First-principles data

Crystal & System & Theory & Remark & Result \\
\hline
the gas-phase reaction MoO2Br2 + Si(NH2)4 → MoO2(NHSi(NH2)3)Br + HBr & second reactant: a molecular model of an amino group; surface modeled: silicon nitride & ωB97X-D3(BJ) & - & Mo-Br distance (reacting bond in the first reactant) 2.38 Å; Mo-Br Mayer bond order (reacting bond in the first reactant) 1.03; Hirshfeld charge on the Mo in the first reactant 0.83 e; H-N distance (reacting bond in the second reactant) 1.01 Å; H-N Mayer bond order (reacting bond in the second reactant) 0.95 \\
homogeneous gas reaction MoO$_2$Br$_2$ + SiH$_3$ → MoO$_2$Br + SiH$_3$Br (abstraction route) & - & ωB97X-D3(BJ) & - & Mo-Br distance (reacting bond in the first reactant) 2.38 Å; Mo-Br Mayer bond order (reacting bond in the first reactant) 1.03; Hirshfeld charge on the Mo in the first reactant 0.83 e \\
gaseous MoOBr4 & - & PBE0-D3(BJ) & - & Mo-Br distance (centre to ligand) 2.439 Å; Mo-O distance (centre to ligand) 1.633 Å; intrinsic atomic orbital charge on the central Mo 1.30 e; Bader charge on the central Mo 2.18 e \\
homogeneous gas-phase protolytic reaction between MoBr$_4$ and HI producing MoBr$_3$I and HBr & - & ωB97X-D3(BJ) & - & Mo-Br distance (reacting bond in the first reactant) 2.36 Å; Mo-Br Mayer bond order (reacting bond in the first reactant) 1.17; Hirshfeld charge on the Mo in the first reactant 0.49 e; H-I distance (reacting bond in the second reactant) 1.61 Å; H-I Mayer bond order (reacting bond in the second reactant) 0.99 \\
the gas-phase reaction MoO2Br2 + Si(OH)(OSiH3)3 → MoO2(OH)Br + SiBr(OSiH3)3 & second reactant: a molecular model of a lone silanol; surface modeled: silica & ωB97X-D3(BJ) & - & Mo-Br distance (reacting bond in the first reactant) 2.38 Å; Mo-Br Mayer bond order (reacting bond in the first reactant) 1.03; Hirshfeld charge on the Mo in the first reactant 0.83 e; Si-O distance (reacting bond in the second reactant) 1.63 Å; Si-O Mayer bond order (reacting bond in the second reactant) 1.34; Hirshfeld charge on the Si at the reaction site in the second reactant 0.61 e \\
gas-phase reaction MoO2Br2 + C6H5OH → MoO2(OC6H5)Br + HBr & second reactant: a molecular model of a phenolic hydroxyl; surface modeled: an oxidised carbon mask, or a resist & ωB97X-D3(BJ) & - & Mo-Br distance (reacting bond in the first reactant) 2.38 Å; Mo-Br Mayer bond order (reacting bond in the first reactant) 1.03; Hirshfeld charge on the Mo in the first reactant 0.83 e; H-O distance (reacting bond in the second reactant) 0.96 Å; H-O Mayer bond order (reacting bond in the second reactant) 0.96 \\
first-order saddle point on the gas-phase ligand-exchange pathway from MoO$_2$Br$_2$ + SiH$_2$Cl$_2$ to MoO$_2$BrCl + SiH$_2$BrCl & singlet pathway & ωB97X-D3(BJ) & - & Mo-Br distance (breaking bond) 2.57 Å; Mo-Br Mayer bond order (breaking bond) 0.68; Si-Cl distance (breaking bond) 2.30 Å; Si-Cl Mayer bond order (breaking bond) 0.67; Mo-Cl distance (forming bond) 2.53 Å; Mo-Cl Mayer bond order (forming bond) 0.55 \\
the gas-phase ligand exchange MoO2Br2 + Si2H6 → MoH(O)2Br + SiH3SiH2Br & - & ωB97X-D3(BJ) & - & Mo-Br distance (reacting bond in the first reactant) 2.38 Å; Mo-Br Mayer bond order (reacting bond in the first reactant) 1.03; Hirshfeld charge on the Mo in the first reactant 0.83 e; Si-H distance (reacting bond in the second reactant) 1.49 Å; Si-H Mayer bond order (reacting bond in the second reactant) 0.95; Hirshfeld charge on the Si at the reaction site in the second reactant 0.2 e \\
the product complex of the gas-phase ligand exchange MoBr4 + AlH3 → MoHBr3 + AlH2Br & triplet & ωB97X-D3(BJ) & - & Mo-Br distance (bond that the reaction breaks) 4.11 Å; Mo-Br Mayer bond order (bond that the reaction breaks) 0.02; Al-H distance (bond that the reaction breaks) 3.35 Å; Al-H Mayer bond order (bond that the reaction breaks) 0.00; Mo-H distance (bond that the reaction forms) 1.65 Å; Mo-H Mayer bond order (bond that the reaction forms) 0.98 \\
ligand-exchange pathway from MoO$_2$Br$_2$ + SiH$_2$Cl$_2$ to MoH(O)$_2$Br + SiHBrCl$_2$ in the gas phase & - & ωB97X-D3(BJ) & - & Mo-Br distance (reacting bond in the first reactant) 2.38 Å; Mo-Br Mayer bond order (reacting bond in the first reactant) 1.03; Hirshfeld charge on the Mo in the first reactant 0.83 e; Si-H distance (reacting bond in the second reactant) 1.47 Å; Si-H Mayer bond order (reacting bond in the second reactant) 0.94; Hirshfeld charge on the Si in the second reactant 0.35 e \\
homogeneous gas-phase protolytic reaction between MoO$_2$Br$_2$ and HCOOH producing MoO$_2$(HCOO)Br and HBr & - & ωB97X-D3(BJ) & - & Mo-Br distance (reacting bond in the first reactant) 2.38 Å; Mo-Br Mayer bond order (reacting bond in the first reactant) 1.03; Hirshfeld charge on the Mo in the first reactant 0.83 e; H-O distance (reacting bond in the second reactant) 0.97 Å; H-O Mayer bond order (reacting bond in the second reactant) 0.95 \\
the reactant complex of the gas-phase reaction MoO2Br2 + cyclo[NHSiH2NHSiH2] → MoO2(cyclo[NSiH2NHSiH2])Br + HBr & singlet; second reactant: a molecular model of a silazane ring of two Si; surface modeled: silicon nitride & ωB97X-D3(BJ) & - & Mo-Br distance (bond that the reaction breaks) 2.52 Å; Mo-Br Mayer bond order (bond that the reaction breaks) 0.89; H-N distance (bond that the reaction breaks) 1.01 Å; H-N Mayer bond order (bond that the reaction breaks) 0.91; Mo-N distance (bond that the reaction forms) 2.23 Å; Mo-N Mayer bond order (bond that the reaction forms) 0.46 \\
pre-reaction complex for the gas-phase abstraction reaction MoO$_2$Br$_2$ + SiCl$_3$ → MoO$_2$Br + SiBrCl$_3$ & S = 1/2 & ωB97X-D3(BJ) & - & Mo-Br distance (bond that the reaction breaks) 2.44 Å; Mo-Br Mayer bond order (bond that the reaction breaks) 0.96; Si-Br distance (bond that the reaction forms) 3.07 Å; Si-Br Mayer bond order (bond that the reaction forms) 0.13 \\
the transition state of the gas-phase reaction MoO2Br2 + Si(NH2)(OSiH3)3 → MoO2(NH2)Br + SiBr(OSiH3)3 & singlet path; second reactant: a molecular model of an amino group on oxide; surface modeled: silicon oxynitride & ωB97X-D3(BJ) & another of the model's groups binds in the highest saddle, which may lie too low & Mo-Br distance (breaking bond) 2.85 Å; Mo-Br Mayer bond order (breaking bond) 0.46; Si-N distance (breaking bond) 1.88 Å; Si-N Mayer bond order (breaking bond) 0.93; Mo-N distance (forming bond) 2.14 Å; Mo-N Mayer bond order (forming bond) 0.65 \\
gas-phase reaction MoO$_2$Br$_2$ + SiH$_3$N(CH$_3$)$_2$ → MoO$_2$(N(CH$_3$)$_2$)Br + SiH$_3$Br & - & ωB97X-D3(BJ) & - & Mo-Br distance (reacting bond in the first reactant) 2.38 Å; Mo-Br Mayer bond order (reacting bond in the first reactant) 1.03; Hirshfeld charge on the Mo in the first reactant 0.83 e; Si-N distance (reacting bond in the second reactant) 1.72 Å; Si-N Mayer bond order (reacting bond in the second reactant) 1.11; Hirshfeld charge on the Si in the second reactant 0.34 e \\
gaseous MoBr2(CO)2 & name: dibromodicarbonylmolybdenum & ωB97X-D3(BJ) & - & Mo-Br distance (center to ligand) 2.416 Å; Mo-C distance (center to ligand) 1.958 Å; Br-Mo-Br angle 141 degrees; Br-Mo-C angle 104 degrees; C-Mo-C angle 87 degrees \\